Calculated properties

When F on O's site next to Sc on Hf's site in HfZrO4 (Pc) (polar orthorhombic phase, Hf and Zr in alternate (001) planes, charge -1, spin 1/2, on the O site with 2 Hf and 1 Zr at a mean 2.11 Å, about C1 symmetry, nucleus: O with 2 Hf at 2.03 to 2.16 Å and 1 Zr at 2.12 Å, 3.51 Å from the atom with the most spin) is calculated with PBEsol on HSE06 geometries, the ¹⁷O Fermi contact term is -17.8 MHz, the anisotropic ¹⁷O hyperfine coupling constant b (A∥ = a + 2b) is -2.63 MHz, the eQV_zz/h at the ¹⁷O nucleus is 1.39 MHz and the Voronoi atomic spin population ρ is 0.047 electrons.

When diffusion of the interstitial H along the coincidence interface of Si-terminated CoSi2(111) with β-Si3N4(0001) (4:1 coincidence cell, rotation angle 0°, Si<sub>3</sub>N<sub>4</sub> strained by -1.2% and -1.2%) is calculated with RPBE (remark: the same calculation in r2SCAN missed its lab check; an idealized interface; depends on the coverage, as the cell is narrow), the point-defect segregation energy from bulk CoSi<sub>2</sub> (negative if exothermic) is -1.31 eV.

We ran HSE on a near-interfacial O_i defect in the SiO<sub>2</sub>-on-Si(001) structure (model #2) (8.2 Å into the Si from interface 2, bonded to 2 Si at charge 0, Fermi level at the VBM of Si, against O2 molecules) (remark: one site in one model; not checked against measurements) and found that its E^f (q = 0) is -2.72 eV.

We ran ωB97M-V/C-PCM//B3LYP-D4 on the aqueous cleavage of the Si-Sn bond of SiF3-SnH3 (a cluster model of SiGeSn) by HF (3 further explicit waters, etchant at 1 mol/L, associative path) (remark: this method missed its lab check) and found that its ΔG of the product complex vs. separated reactants (25 °C) is -77.1 kJ mol⁻¹.

We ran DFT-LDA on polar o-Hf<sub>0.5</sub>Zr<sub>0.5</sub>O<sub>2</sub> with 3.12% of the cations replaced by Ba and 1.56% of the O sites left vacant as compensation ((111) thin film, in-plane biaxial strain -2%, one Zr<sub>16</sub>Hf<sub>15</sub>BaO<sub>63</sub> quasirandom supercell, homogeneous ferroelectric switching along the polar/spacer layer-exchange path) (remark: not checked against measurements) and found that its polarization reversal barrier is 52.0 meV per formula unit, its energy of the switched state relative to the initial state, with the dopant sites unchanged is 42.8 meV per formula unit and its half the switched polarization along c is 52.8 μC/cm².

When V_O with 2 N substituting for 2 adjacent O, near the amorphous La<sub>2</sub>O<sub>3</sub>/amorphous SiO<sub>2</sub> interface (1.8 Å deep in a-La<sub>2</sub>O<sub>3</sub>, measured from interface 1) is calculated with HSE (remark: one site in one model; a metastable level; the glass itself may hold the carrier; the defect moves or rebonds away from this site; includes a wider rearrangement of the stack; this method missed its lab check), the thermodynamic charge-state transition energy (0/-1) measured from the valence band top of amorphous La<sub>2</sub>O<sub>3</sub> is 4.50 eV.

We ran r²SCAN on an O atom (bonded to 3 Ga and 1 Zn; 2.93 Å from the defect) at an O vacancy holding one H (charge +1; as H on metal; the missing O was bonded to 2 Ga and 1 Zn; nearest metals Ga at 1.8 Å, Ga at 2.7 Å, Zn at 3.0 Å, Zn at 3.5 Å and Ga at 3.6 Å) in amorphous gallium-zinc oxide (1:1 Ga:Zn) (remark: not checked against measurements; a learned potential made the glass; without the cell's charged background, about 0.2 eV higher per unit of positive charge; with the core hole its sign may differ) and found that its ΔE<sub>B</sub>(O 1s, initial state) with respect to the pristine-film O average is 1.19 eV and its defect-induced initial-state shift in the O 1s binding energy of the same atom is -0.06 eV.

When the point defect P<sub>i</sub> in Co (Fm-3m, no. 225) (1 bar P2 atmosphere, ferromagnetic host, assuming solid solution only with no compound formed) is calculated with PBEsol on rescaled RPBE geometries (remark: not checked against measurements), the log10 of the equilibrium concentration of dissolved P in atoms per host atom at 100 °C is -6.3, the log10 of the equilibrium concentration of dissolved P in atoms per host atom at 400 °C is -5.3 and the log10 of the equilibrium concentration of dissolved P in atoms per host atom at 800 °C is -4.8.